Calculated properties

When Al on Si's site next to Ge on Si's site in 4H-SiC (P63mc) (4H polytype, charge 0, spin 1/2, on the hexagonal site of Si and the hexagonal site of Si, about C1 symmetry, nucleus: Al with 4 C at 1.96 to 2.01 Å, part of the defect, 2.01 Å from the atom with the most spin) is calculated with r2SCAN on HSE06 geometries (remark: probably depends on the cell's size; the isotropic part lacks core polarization), the isotropic ²⁷Al hyperfine coupling a is -15.2 MHz and the axial ²⁷Al hyperfine coupling b (A∥ = a + 2b) is 5.01 MHz.

We ran HSE06 on interstitial oxygen near the interface between SiO2 and Si(111) (2.8 Å into the Si from interface 1, bonded to 2 Si at charge 0) (remark: one site in one model; shallow levels aren't counted) and found that its stable charge across the gap of Si is 0.00 e.

When an ordered monolayer of the phosphonic acid C2H7O3P (R-PO(OH)2 → RPO3H* + H*, R = ethyl, H* on a surface anion) on unpassivated (110) face of rutile-structured SnO2 (3.11 molecules/nm², 2 per cell) is calculated with BEEF-vdW on rev-vdW-DF2 geometries (remark: not checked against measurements; sensitive to the slab's thickness; a proton has passed between the heads, so the equation gives their average form), the reaction energy per molecule (from the uncoated surface and the gas, negative if favourable) is -2.80 eV.

We ran r2SCAN+rVV10 on r2SCAN geometries on interstitial Al in amorphous Ge2As3Se5 (total charge +1, E_F halfway between the band edges, sample mean over cells with the metal at each cell's lowest-energy site) (remark: not checked against measurements; a learned potential made the glass; the guest binds to a flaw of the glass in some cells) and found that its solution energy (against bulk Al) is -1.10 eV and its solution energy (against a free Al atom) is -4.83 eV.

We ran LDA on an uncharged 180° domain wall in an SnS-type monolayer of Ge2STe (Ge and S above, Ge and Te below) (wall begun between two rows, 2 walls / 6 cells) (remark: not checked against measurements; the wall may be at a saddle, and functionals differ widely) and found that its wall energy (negative if stripes are preferred) is 48.75 meV/Å and its peak polar displacement between the walls as a share of the uniform layer's is 0.88.

When a C atom (in C4F5; bonded to 2 F and C; C-F 1.31 Å, C-C 1.33 Å) of reacted hexafluorobutadiene (split into C4F5 (on Si) and F (on Si)) on Si(100)-(2×1), with one F on each dimer atom (coverage 0.85 per nm²) is calculated with HSE06 ΔSCF on r2SCAN+rVV10 geometries (remark: its lab check passed, but had no case like this; other products may be lower), the core-level C 1s binding energy (from the vacuum level of the adsorbate-free surface, calibrated to one measured line) is 295.02 eV.

When interstitial H near the interface of amorphous La2O3 on amorphous HfO2 (5.3 Å into the amorphous La2O3 from interface 2, bonded to 1 La + 1 O at charge +1, bonded to 3 La at charge -1) is calculated with r²SCAN (remark: one site in one model; includes a wider rearrangement of the stack; the H stays a proton, with its electrons on the stack's own atoms; the same calculation in HSE06 missed its lab check), the effective correlation energy U (charge 0) is -2.58 eV.

We ran r²SCAN on the B_Mg–Al_Mg center in MgO (charge +2, Cs symmetry, atom: the defect's B, with 3 O and 3 Mg as neighbours) and found that its single-atom (Einstein) wavenumber (stiffest axis, with all other atoms held) is 1017 cm-1, its single-atom (Einstein) wavenumber (middle axis, with all other atoms held) is 1008 cm-1 and its single-atom (Einstein) wavenumber (softest axis, with all other atoms held) is 650 cm-1.

We ran r2SCAN+rVV10//rev-vdW-DF2 on the surface reaction CN(ads) → C(ads) + N(ads) on Ir(111) with 5.8 preadsorbed N atoms per nm² (surface cell area 1.03 nm²) (remark: the same calculation in rev-vdW-DF2 missed its lab check on clean surfaces' barriers; the barrier may be too high, as the path starts above the reactants' lowest state) and found that its activation barrier from the adsorbed reactant is 2.81 eV, its reverse activation barrier from the separately adsorbed products is 1.69 eV and its energy of the transition state less that on the clean surface, both relative to the gas is 1.63 eV.

When a Ge_S center in sphalerite (ZnS) is calculated with DD-RSH-CAM (remark: this charge state isn't settled), the distance from the Ge atom to its nearest neighbour, Zn (charge -1) is 2.33 Å, the displacement of the Ge atom from the lattice site (charge -1) is 0.12 Å, the distance from the Ge atom to its nearest neighbour, Zn (charge -2) is 2.29 Å and the displacement of the Ge atom from the lattice site (charge -2) is 0.05 Å.

We ran r2SCAN + T-matrix and Boltzmann transport on a Be_In center in bixbyite In2O3 (Be displaced from the C2 In site on relaxation, q = +3, without phonon-carrier scattering, 1×10²⁰ defects/cm³) (remark: this method missed its lab check on dopants that give free carriers; the defect's scattering is probably a little low) and found that its mean phonon-defect scattering rate from the force-constant change alone (0.5 THz) is 0.15 ns⁻¹, its mean phonon-defect scattering rate from the force-constant change alone (1 THz) is 2.4 ns⁻¹, its mean phonon-defect scattering rate from the force-constant change alone (1.5 THz) is 13 ns⁻¹, its mean phonon-defect scattering rate from the force-constant change alone (2 THz) is 52 ns⁻¹, its mean phonon-defect scattering rate from the force-constant change alone (3 THz) is 140 ns⁻¹ and its mean phonon-defect scattering rate from the force-constant change alone (4 THz) is 130 ns⁻¹.

When a loss peak (mostly the O-H stretch of weakly hydrogen-bonded OH bonded to two Al) in the infrared difference spectrum (after less before, reacting groups only, field normal to the surface, 20 cm-1 line width) of the step O-SiMe3* + TiCl4 → O-TiCl3* + SiMe3Cl (earlier: SiMe3(NMe2) binds at O-H and loses NMe2 as HNMe2) on α-Al2O3(0001) (hydroxylated, bridging OH: 15.3 nm⁻²) (cell area 1.4 nm²) is calculated with r2SCAN+rVV10 (remark: not checked against measurements; the product may have lower forms), the infrared intensity lost (per cell, as that of one line of the same height) is 58 km/mol.

We ran r2SCAN with half a core hole on an O atom (neighbours Zn at 1.93 Å (which has 4 O), Zn at 1.99 Å (4 O), In at 2.07 Å (6 O)) in indium zinc oxide (amorphous, 5 In per 1 Zn) (melt-quench model no. 2, without defects, 1 eV smearing, energy calibration from the experimental ZnO peak position) (remark: such values missed their lab check; a learned potential made the glass) and found that its peak energy of the O K-edge absorption (5th of 5 peaks) is 545.8 eV.

We ran binary-encounter-Bethe (BEB) theory on G0W0 levels//ωB97X-D3(BJ) on gaseous IrO2Br2 (name: dibromodioxoiridium) (remark: not checked against measurements) and found that its total electron-impact ionization cross section at 70 eV is 16.0 Å², its total electron-impact ionization cross section at 100 eV is 15.7 Å², its total electron-impact ionization cross section at 200 eV is 12.6 Å², its total electron-impact ionization cross section at 500 eV is 7.52 Å² and its total electron-impact ionization cross section at 1000 eV is 4.59 Å².

When the band of the Si-O stretch of OH bonded to Si and Zr (one mode per cell) at the reacting site after the step Zr-O-H* + HfCl4 → Zr-O-HfCl3* + HCl (earlier: ZrCl4 binds at O-H and loses Cl as HCl, then H2O replaces the grafted group's Cl with OH, releasing HCl (three times)) on (101) surface of α-cristobalite SiO2 with 4.9 Q³ silanols/nm² (cell area 1.6 nm²) is calculated with r2SCAN+rVV10 (remark: not checked against measurements; the product may have lower forms; less sure, as it couples to atoms that were held), the infrared intensity (per cell, field normal to the surface) is 10 km/mol.

When the etch step HBr(g) → Br (on 1 Hf) + H (on 1 O), with the surface's H-O formed, and O-H parted (HBr splitting its H-Br bond, starting over Hf and O) on hydroxylated monoclinic HfO2(-111), with 2.3 terminal OH and 2.3 bridging OH per nm² (1.31 nm² cell) is calculated with HSE06-D3(BJ)//r2SCAN+rVV10 (remark: not checked against measurements), the adsorption energy before reaction (negative if bound) is -0.65 eV and the reaction energy (from the separated reactants to the product) is -1.82 eV.

When an O atom (bonded to 3 In and 1 Zn at 2.02 to 2.47 Å) in amorphous 4:1:1 indium-gallium-zinc oxide (no defects, quench #6) is calculated with r²SCAN (remark: such values missed their lab check; a learned potential made the glass), the quadrupole coupling C_Q of ¹⁷O is 2.36 MHz and the field-gradient asymmetry η is 0.77.

We ran r2SCAN-D4/SMD//B3LYP-D4 on Si–O bond cleavage in Si(OH)2F-OSiH3 (a cluster model of SiO2) by HF2⁻ in aqueous solution (plus 6 explicit H2O, etchant conc. 1 M, proceeding associatively) (remark: this method missed its lab check) and found that its Gibbs energy of the reactant complex relative to the separated reactants (25 °C) is 6.8 kJ/mol, its Gibbs energy of the first transition state relative to the separated reactants (Si-F forms, 25 °C) is 29.7 kJ/mol, its Gibbs energy of the first intermediate relative to the separated reactants (adduct, 25 °C) is 4.0 kJ/mol, its Gibbs energy of the second intermediate relative to the separated reactants (adduct, 25 °C) is 22.9 kJ/mol, its Gibbs energy of the third transition state relative to the separated reactants (Si-O breaks, 25 °C) is 25.7 kJ/mol and its Gibbs energy of the product complex relative to the separated reactants (25 °C) is 4.5 kJ/mol.

We ran optB86b-vdW on r2SCAN geometries on a Cr_Ti center in tetragonal TiAl3 (I4/mmm, No. 139) and found that its magnetic moment of Cr is 0 μB.

We ran PBEsol on HSE06 geometries on the V_Ga–B_Ga center in GaAs (charge -1, spin 1, about Cs symmetry, nucleus: As with 1 B at 2.12 Å and 2 Ga at 2.50 Å, with the most spin) (remark: the isotropic part lacks core polarization; in a test radical the isotropic part was over 25% off the all-electron value) and found that its isotropic ⁷⁵As hyperfine coupling a is 117 MHz and its axial ⁷⁵As hyperfine coupling b (A∥ = a + 2b) is 46.1 MHz.

We ran r2SCAN+rVV10//rev-vdW-DF2 on surface decomposition of Co(NO)* to Co* + NO* on the mixed Co/Si termination of CoSi2(110) (remark: the same calculation in rev-vdW-DF2 missed its lab check) and found that its activation barrier from the adsorbed reactant is 0.44 eV.

When gaseous SeMe(NiPr2) (name: (diisopropylamido)(methyl)selenium) is calculated with B2GP-PLYP-D3(BJ)//ωB97X-D3(BJ) (remark: not checked against measurements; the ion is at best metastable), the adiabatic ionization energy is 6.93 eV.

When the step in which adsorbed cyclo[C(CH2CH3)(SiI)CHCHCHCH] gives up I to the mixed Ni/Si-terminated NiSi(010) surface (axes b < a < c), leaving cyclo[C(CH2CH3)(Si)CHCHCHCH]* is calculated with rev-vdW-DF2 (remark: the saddle has no imaginary mode on a rigid slab), the Si-I distance in the transition state (breaking bond) is 2.86 Å, the net Bader charge on the adsorbate in the transition state is -1.24 e and the zero-point correction to the forward barrier is -0.01 eV.

When a shorted capacitor of polar (Pca21) Hf0.5Zr0.5O2 (001) between RuAl(110) electrodes (8 cation planes thick, ordered alloy, CsCl-type RuAl strained to fit the film, abrupt single-domain model, polarization counted from cubic fluorite, with 1/2 H added for each outermost cation at its top interface) is calculated with RPBE on r2SCAN+rVV10 geometries (remark: not checked against measurements), the difference between the polarities in the two interfaces' mean electron barrier (polarized up minus down) is 0.17 eV and the energy difference between the polarities (polarized up minus down) is -0.02 J/m².

We ran r²SCAN on V_O defect in amorphous In-Sn-Zn oxide, In/Sn/Zn = 4/1/1 (mean over sites, E_F = E_CBM, vs. ½O2) (remark: a learned potential made the glass; not checked against measurements) and found that its formation energy (charge +2) is 1.78 eV.

When Fe_6 cluster on monolayer MoTe2 (lowest-energy structure found, unreacted with the surface) is calculated with PBEsol (remark: the same calculation in r2SCAN+rVV10 missed its lab check; a larger cell may hold a lower, longer shape; rests on an intact structure that is metastable against reacting with the surface), the energy to split into adsorbed clusters of 4 and 2 atoms is 1.91 eV and the energy to split into adsorbed clusters of 3 and 3 atoms is 0.55 eV.

When the band of the rock of CH3 bonded to N (mixed with the antisymmetric N-C stretch of CH3 bonded to N; the 2nd highest in wavenumber of 3 such; 6 modes per cell) at the reacting site after the step Ti(NMe2)4 → Ti(NMe2)3* + NMe2* on bare Ru(0001) (1.0 nm² cell) is calculated with rev-vdW-DF2 (remark: such values missed their lab check in r2SCAN+rVV10; the product may have lower forms), the harmonic wavenumber (intensity-weighted mean) is 1105 cm-1.

We ran ωB97M-V//ωB97X-D3(BJ) on gaseous CrO(NH2NH)(OH)Cl2 (remark: spin-contaminated; hybrids probably favor this open-shell state too much) and found that its energy of the triplet relative to the singlet is 2.8 kJ/mol.

When the gas-phase protolysis RuO(NH2)F3 + NH3 → RuO(NH2)2F2 + HF is calculated with ωB97X-D3(BJ), the Ru-N distance (new bond in the first product) is 1.85 Å, the Ru-N Mayer bond order (new bond in the first product) is 1.13, the Hirshfeld charge on the Ru in the first product is 0.87 e, the H-F distance (new bond in the second product) is 0.93 Å and the H-F Mayer bond order (new bond in the second product) is 0.97.

We ran r²SCAN on a free-standing 1.07 nm thick (100) film of cubic Cu (Fm-3m, No. 225) (slab of 6 atomic layers, ordered N adlayer (7.8 atoms/nm²) on the top surface, 300 K, transport along [011]) (remark: not checked against measurements; the adsorbed layer is unstable against desorbing as molecules) and found that its ballistic conductance per width is 9.55 G₀/nm, its ballistic conductance per cross-sectional area is 0.690 ×10¹⁵ S/m², its ratio to the bulk's ballistic conductance per area is 0.587, its ratio to the bulk's conductivity (at the same constant relaxation time) is 0.469 and its ratio to the clean film's ballistic conductance (along the same crystal direction) is 0.605.

When the gas-phase dissociative electron attachment e⁻ + ScCl2(OSiMe3) → ScCl(OSiMe3)⁻ + Cl is calculated with B2GP-PLYP-D3(BJ)//ωB97X-D3(BJ) (remark: not checked against measurements), the thermochemical threshold energy at 0 K is 4.15 eV.

When an O vacancy near the interface of amorphous HfO2 on monolayer MoS2 (site in the amorphous HfO2 film, 3.0 Å off interface 2, CN = 4 (Hf)) is calculated with HSE06+D3(BJ) (remark: one site in one model), the net spin moment (charge state 0) is 0.00 μB and the shortest distance across the vacancy, Hf-Hf (charge state 0) is 3.22 Å.